| Compound | Symmetry | System | Functional | Remark | E<sub>f</sub> [eV] |
|---|---|---|---|---|---|
| MgZn7S5Se3 | P3m1 | neutral Zn vacancy (site 3 of 7), 48-atom cell, from the pure elements | r2SCAN+rVV10 | - | 4.48 |
| Zr<sub>5</sub>TiZn<sub>6</sub> | Cmmm | neutral Zn monovacancy (next to 1 Ti, 6 Zn and 7 Zr), 36-atom simulation cell, with respect to the elemental phases | HSE06 | doubtful: it includes the strain energy of another functional's geometry | 2.04 |
| ordered InAs<sub>0.4</sub>Sb<sub>0.6</sub> | Cm | neutral H interstitial, 30-atom simulation cell, with respect to the elemental phases | PBEsol | doubtful | 1.09 |
| Ga<sub>3</sub>AlP<sub>3</sub>Sb | Pmm2 | neutral antisite Ga on the Sb sublattice, 32-atom simulation cell, with respect to the elemental phases | MACE-MPA-0 (machine-learned potential) | - | 0.43 |